First-principles data

An O atom (bonded to 1 In and 2 Ga; 2.78 Å from the defect) at an O vacancy (charge 0; the missing O was bonded to 1 In, 2 Ga and 1 Zn; nearest metals In at 1.6 Å, Ga at 1.7 Å, Ga at 2.3 Å, Zn at 2.8 Å and Ga at 3.4 Å) in amorphous In-Ga-Zn oxide (In:Ga:Zn = 2:3:1) was studied in DFT (r2SCAN) (remark: such values missed their lab check; a learned potential made the glass), where its ¹⁷O quadrupolar coupling constant C_Q equals 3.66 MHz and its asymmetry parameter η of the electric field gradient tensor equals 0.52.
The reaction O-H* + O-Nb(OEt)4* → (O)2Nb(OEt)3* + EtOH (later ligand exchange; following O-H* + Nb(OEt)5 → O-Nb(OEt)4* + EtOH; the grafted Nb is bonded to one O and one OH of the surface) on amorphous SiO2 with 4.1 OH per nm² (1.45 nm² cell) was studied in r2SCAN+rVV10 (remark: one patch of a glass that a learned potential made; charges from the smooth valence density), where its Bader charge on the reacting H atom in the transition state equals 0.64 e and its Bader charge on the reacting Nb atom in the transition state equals 2.85 e.
Within r2SCAN+rVV10, the etch step *In + *AsH2 + HBr(g) → *In-Br + AsH3(g) (HBr turning AsH2 into AsH3; once the site has reacted with 2 HBr) on adsorbate-free InAs(110) (1.57 nm² supercell) is found to have a In-Br distance in the product between the atoms that were meant to bond of 3.39 Å.
Within r2SCAN + transition-state theory with a kT/h prefactor, a twofold-coordinated N with a dangling bond (bonded to two Si) near the Si3N4/Si(001) interface (1.6 Å into the amorphous Si3N4 from interface 1, total charge +1, reaction: N-H → bare N + H in a nearby bond) (remark: one path at one site in one model; the bonds that change differ from those named; the products have a lower arrangement; a carrier stays in the bands, so the reacting atoms have another charge; not checked against measurements) is found to have a base-10 logarithm of the reverse rate constant (s⁻¹) including zero-point energy at 125 °C of 5.9 and a base-10 logarithm of the reverse rate constant (s⁻¹) including zero-point energy at 400 °C of 9.0.
gaseous Co(acac)(C4H6)⁻ (quartet, anion of: (acetylacetonato)(butadiene)cobalt) was studied in r2SCAN-D4//ωB97X-D3(BJ) (remark: a ground state's spin is unsure), where its electronic energy of the S = 1/2 state relative to the S = 3/2 state equals -0.33 eV.
Within r2SCAN + a Boltzmann size-effect model, molybdenum monoboride in I41/amd (orientation-averaged, single crystal, diffuse surface scattering (p = 0)) (remark: not checked against measurements; its bulk resistivity comes from a calculation that missed its lab check) is found to have a thin-film resistivity at 295 K and 5 nm thickness of 23.8 μΩ cm, a thin-film resistivity at 295 K and 10 nm thickness of 18.6 μΩ cm, a thin-film resistivity at 295 K and 20 nm thickness of 15.9 μΩ cm and a thin-film resistivity at 295 K and 50 nm thickness of 14.4 μΩ cm.
Hg on Ti's site in rutile TiO2 in P42/mnm (net spin 1 μB at charge -1 and 0 μB at charge -2) was studied in DFT (r2SCAN) (remark: one charge is never the lowest (negative U); depends on the cell's size; the host also self-traps holes; such energies were too low in their lab check), where its vertical hole photoionization energy of the defect in charge state -1 equals 1.05 eV.
Within harmonic transition-state theory on r2SCAN+rVV10//rev-vdW-DF2, the dissociation of adsorbed CH3CH2CH2N(CH3)CH3 into adsorbed CH3CHCH2N(CH3)CH3 and H on Ni/Si-terminated NiSi(010) (b < a < c setting) (remark: the same calculation in rev-vdW-DF2 missed its lab check on barriers) is found to have a log10 of the rate constant of the forward reaction in s⁻¹ at 200 °C of 3.4, a log10 of the rate constant of the forward reaction in s⁻¹ at 300 °C of 4.9, a log10 of the rate constant of the forward reaction in s⁻¹ at 400 °C of 6.0, a base-10 logarithm of the per-site reverse rate constant in s⁻¹ at 300 °C and unit coverages of -2.7 and a log10 of the reaction probability per incident gas molecule at 300 °C of -0.6.